Formula	Space group	Method	Remark	E_mix (ref. AuAgPd2In2 and AuZnPd2In2, both P3m1) [meV atom⁻¹]
Au2ZnAgPd4In4	Cm, no. 8	r2SCAN meta-GGA	doubtful: the cell and its end members may not have kept one structure	-1.138